At the r2SCAN ΔSCF on r2SCAN+rVV10 geometries level, a surface Ru atom (bonded to H, O and 9 Ru; 1.1 Å below the adsorbate-free surface's top heavy atom; one of 2 alike) beside reacted dicobalt hexacarbonyl tert-butylacetylene (split into C12H9Co2O6 (on O and Ru) and H (on Ru)) on Ru(0001)-(2×2) with 0.25 ML of O in hcp sites (adsorption density 0.57 nm⁻²) (remark: its lab check passed, but had no case like this; other products may be lower) shows a core-level Ru 3d5/2 binding energy (from the Fermi level, calibrated to one measured line) of 280.05 eV, a core-level Ru 3d5/2 binding-energy shift (relative to the substrate's own line) of 0.06 eV, an initial-state part of the Ru 3d5/2 shift (relative to the substrate's own line) of 0.13 eV and a final-state (screening) part of the Ru 3d5/2 shift (relative to the substrate's own line) of -0.07 eV.